According to r²SCAN ΔSCF, an O atom (neighbours In at 2.10 Å (which has 6 O), In at 2.11 Å (6 O), Zn at 2.20 Å (4 O), Zn at 2.22 Å (4 O); 2.58 Å from the defect) at interstitial H (charge -1; as H on metal; nearest metals Zn at 1.7 Å, Zn at 1.8 Å, Zn at 1.9 Å, In at 3.3 Å and In at 3.3 Å) in amorphous InGaZnO_x (In/Ga/Zn molar ratio 5/1/3) (remark: not checked against measurements; a learned potential made the glass; usually not the lowest form at this charge; without the cell's charged background, about 0.2 eV higher per unit of positive charge) has an O 1s core-level binding energy shift relative to the O average in the defect-free film of -0.76 eV.